Computed values

Task: estimate the r²SCAN on HSE06 geometries result for substitutional chromium in diamond cubic Si (charge -1, spin 3/2, about C3v symmetry, nucleus: Si with 3 Si at 2.32 Å and 1 Cr at 2.43 Å, 2.43 Å from the atom with the most spin).
Answer: local spin population from Voronoi analysis 0.009 electrons

Task: estimate the DD-PBE0 on HSE06 geometries result for a manganese-on-silicon substitution in 4H-SiC (4H polytype, charge +1, spin 1, on the hexagonal site of Si, about C3v symmetry, nucleus: Si with 4 C at 1.87 to 1.90 Å, 3.11 Å from the atom with the most spin, mean of 3 alike) (remark: may be spin-contaminated).
Answer: local spin population from Voronoi analysis 0.009 electrons